First-principles data

vdW-DF-C09 predicts that monoclinic MgBiS2Br (100) (C2/m, No. 12) (d_slab = 18.9 Å) has an electron affinity of 3.96 eV. MS-B86bl predicts that a two-dimensional (2D) nanosheet of hexagonal In2SeS (P6_3mc, No. 186) (2-layer-thick film) has an electron affinity of 4.19 eV. HSE06+D3(BJ) gives a two-dimensional (2D) nanosheet of trigonal TeAsCl (P3m1, No. 156) (1 ML) (remark: doubtful) an electron affinity of 3.38 eV. HSE06 hybrid DFT predicts that a sheet of CaMnCl4 (P2/m) (2 layers) has an electron affinity of 2.90 eV. r²SCAN+D3(BJ) gives a two-dimensional (2D) nanosheet of monoclinic Sb2STe2 (P2/m, No. 10) (1 ML) an electron affinity of 4.63 eV. HSE06 hybrid DFT gives a two-dimensional (2D) nanosheet of monoclinic NiC4N2H8O4 (C2/m, No. 12) (2-layer-thick film) an electron affinity of 2.63 eV. DFT-LDA predicts that a two-dimensional (2D) nanosheet of monoclinic AlPS4 (C2/m, No. 12) (2-layer-thick film) has an electron affinity of 4.24 eV. SG4 predicts that monoclinic Bi2Si2O7 (110) (C2/m, No. 12) (d_slab = 5.6 Å) has an electron affinity of 3.43 eV. WC gives a two-dimensional (2D) nanosheet of Al6Te5Se (remark: doubtful) an electron affinity of 3.38 eV. HSE06 hybrid DFT gives tetragonal BaAl2S4 (100) (I422, No. 97) (d_slab = 15.3 Å) an electron affinity of 2.40 eV. r2SCAN meta-GGA gives orthorhombic SrLaAgSTe2 (010) (Cmcm, No. 63) (d_slab = 7.2 Å) an electron affinity of 2.69 eV. HSE06+D3 gives a sheet of BiInTe3 (P21/m) (1 layer) an electron affinity of 4.46 eV.